Simulation summary

| crystal | system | functional | remark | reaction energy without zero-point or thermal corrections [eV] | free energy of reaction, ΔG_r, at 200 °C and a partial pressure of 1 bar for each gas [eV] | free energy of reaction, ΔG_r, at 300 °C and a partial pressure of 1 bar for each gas [eV] | free energy of reaction, ΔG_r, at 400 °C and a partial pressure of 1 bar for each gas [eV] |
|---|---|---|---|---|---|---|---|
| reaction Ir(EtCp)(chd)(g) + 1/12 CH3OH(g) → Ir(s) + 13/6 chd(g) + 1/12 CO(g) | chd: 1,3-cyclohexadiene | rev-vdW-DF2 | this method missed its lab check, putting depositions too far uphill | 0.13 | -0.87 | -1.06 | -1.25 |
| the reaction MoO2Br2(g) + 3 SiCl4(g) + 8 H2(g) → MoSi2(s) + SiBr2(g) + 12 HCl(g) + 2 H2O(g) | - | RPBE//rev-vdW-DF2 | this method missed its lab check, putting depositions too far uphill | 7.59 | 5.32 | 4.78 | 4.24 |
| reaction of 5 Mo(CO)₆, 3 SiCl₄ and 6 H₂, all gaseous, to give solid Mo₅Si₃ plus 30 CO and 12 HCl in the gas phase | - | RPBE//rev-vdW-DF2 | this method missed its lab check, putting depositions too far uphill | 27.90 | 6.76 | 2.69 | -1.32 |
| the reaction 3 Mo(C6H6)2(g) + SiHCl3(g) + H2(g) → Mo3Si(s) + 6 C6H6(g) + 3 HCl(g) | - | optB88-vdW//rev-vdW-DF2 | this method missed its lab check, putting depositions too far uphill | -3.42 | -6.37 | -6.98 | -7.59 |